Simulation summary

Task: estimate the DFT (r2SCAN) result for titanium on the gallium site in VGaO3 in P63/mmc, #194 (substitution level 1/8).
Answer: lattice constant a 3.223 Å, lattice constant c 11.58 Å, mean distance from the doped site to its 5 nearest neighbours 1.878 Å and change in volume per atom 0.657 %

Task: estimate the DD-r2SCANH result for Hg substituting for Ga (site 2 of 4) in Ga4Al4TeSe7 in P3m1 (1 in 16).
Answer: theoretical gap between filled and empty levels 0.000 eV

Q: What does DFT (r2SCAN) give for Ta2WMoN4 in P2/m?
A: The lattice constant a is 4.923 Å, the lattice constant b is 2.909 Å and the lattice constant c is 5.794 Å.

Task: estimate the HSEsol result for the (110) surface of Ca3MgIn4 in P4/mmm (5.3 Å film) (remark: doubtful: the cells may differ in a second way, such as a distortion that only some of them made, so their differences needn't come from the stated change).
Answer: density of states within about 0.2 eV of the Fermi level 0.403 states/eV per atom

Task: estimate the rSCAN result for Zr6RuTe2 in P-62m, #189.
Answer: density of states within about 0.4 eV of the Fermi level 0.749 states/eV per atom

Task: estimate the MS0 result for a neutral Bi-on-Te antisite in In5Bi2Te in Fmm2 (32-atom cell).
Answer: density of states within about 0.4 eV of the Fermi level 0.429 states/eV per atom

Task: estimate the DFT (r2SCAN) result for MnPd4 in I4/m, #87 (remark: not the ground state).
Answer: volume 15.0 Å³ per atom

Q: What does hybrid DFT (HSE06) give for NbCoB2 in Pnma?
A: The density of states within about 0.4 eV of the Fermi level is 0.322 states/eV per atom.